First-principles data

Al6Sr2O11 (space group Pnnm, No. 58), substitutional F impurity at the O site (FO), Wyckoff position 8h (0.18, 0.55, 0.16) by r2SCAN with HSE06 band edges (remark: further charges may be stable) -> (+1/−1) transition level above the valence band 5.73 eV, (+1/−1) transition level below the conduction band 0.20 eV
Mg2Si2As3P (space group C2, No. 5), substitutional Eu impurity at the Mg site (EuMg) by r2SCAN with HSE06 band edges (remark: further charges may be stable) -> (+1/0) donor level above the valence band 0.60 eV, (+1/0) donor level below the conduction band 1.23 eV
Ba2BN2F (space group Pnma), O on F's site by r2SCAN with HSE06 band edges (remark: further charges may be stable) -> (0/−1) acceptor level above the valence band 0.60 eV, (0/−1) acceptor level below the conduction band 3.09 eV
HfScCuS4 (space group Imma, No. 74), vacant S site (VS), crystallographic site 8i, (x, y, z) = (0.24, 0.25, 0.01) by DD-RSH-CAM (remark: further charges may be stable) -> (+2/+1) double donor level above the valence band 1.17 eV, (+2/+1) double donor level below the conduction band 0.03 eV, (+1/0) donor level above the valence band 1.20 eV, (+1/0) donor level below the conduction band 0.00 eV
CuAu-ordered InCuS2 (space group P-4m2, No. 115), H interstitial (H_i) by DD-RSH-CAM (remark: further charges may be stable) -> (+1/−1) transition level above the valence band 1.61 eV, (+1/−1) transition level below the conduction band 0.07 eV
wurtzite-stannite Cu2ZnGeS4 (space group Pmn21), Cu on Zn's site by DD-RSH-CAM -> (0/−1) acceptor level above the valence band 0.81 eV, (0/−1) acceptor level below the conduction band 1.51 eV
WLi4O5 (space group P-1, No. 2), substitutional vanadium impurity at the Li site, crystallographic site 2i, (x, y, z) = (0.07, 0.19, 0.7) by r2SCAN with HSE06 band edges (remark: further charges may be stable) -> (+1/−1) transition level above the valence band 4.08 eV, (+1/−1) transition level below the conduction band 0.98 eV, (−1/−2) double acceptor level above the valence band 4.58 eV, (−1/−2) double acceptor level below the conduction band 0.48 eV, (−2/−3) triple acceptor level above the valence band 4.83 eV, (−2/−3) triple acceptor level below the conduction band 0.23 eV
PdCa2O4 (space group Pbam, No. 55), substitutional Y impurity at the Ca site (YCa) by r2SCAN with HSE06 band edges (remark: further charges may be stable) -> (+1/0) donor level above the valence band 1.71 eV, (+1/0) donor level below the conduction band 0.72 eV
SrMg2As2 (space group P-3m1), interstitial As by r2SCAN+rVV10 with HSE06 band edges (remark: further charges may be stable) -> (0/−1) acceptor level above the valence band 1.09 eV, (0/−1) acceptor level below the conduction band 0.86 eV
BeCdTe2 (space group I-42d, No. 122), Cd antisite on the Te site (CdTe) by r2SCAN+rVV10 with HSE06 band edges -> (+2/+1) double donor level above the valence band 0.90 eV, (+2/+1) double donor level below the conduction band 1.84 eV, (+1/0) donor level above the valence band 1.11 eV, (+1/0) donor level below the conduction band 1.63 eV, (0/−1) acceptor level above the valence band 1.73 eV, (0/−1) acceptor level below the conduction band 1.01 eV
beta-Ga2O3 (space group C2/m), C on O's site next to interstitial Li by PBE0 (remark: the host may rearrange around C_O–Li_i(+3); the host may rearrange around C_O–Li_i(+4)) -> (+4/+3) transition level above the valence band 2.17 eV
ZrSi2O6 (space group C2/c, No. 15), substitutional Cl impurity at the O site (ClO), 8f site, fractional coordinates 0.14, 0.26, 0.21 by r2SCAN with HSE06 band edges (remark: further charges may be stable) -> (+1/0) donor level above the valence band 4.64 eV, (+1/0) donor level below the conduction band 2.15 eV